Calculated properties

Calculations on NbAlN (space group P4/nmm) with BEEF-vdW yield a formation energy of -0.53 eV per atom.